DFT results

Crystal  Symmetry  System  Theory  Remark  Result
CuSe2NbO7  Cmcm  -  r²SCAN+D3(BJ)  -  reciprocal of the direction-averaged inverse hole effective mass 2.482 m0
AsI3  R-3  uniaxially strained by +1.6% along [1-100], zero transverse strain  r²SCAN+D3(BJ)  -  reciprocal of the direction-averaged inverse hole effective mass 1.494 m0; strain energy 0.630 meV/atom; uniaxial stress (+ tensile, − compressive) 0.340 GPa
In2SrP2  P6_3/mmc  +3% [0001] uniaxial strain  GGA-PBEsol  -  reciprocal of the direction-averaged inverse hole effective mass 0.096 m0; strain energy 6.475 meV/atom; uniaxial stress (+ tensile, − compressive) 2.727 GPa
AlScTe3  P3m1  -  DFT-LDA  doubtful: the gap is so narrow that the bands may be inverted  reciprocal of the direction-averaged inverse hole effective mass 0.513 m0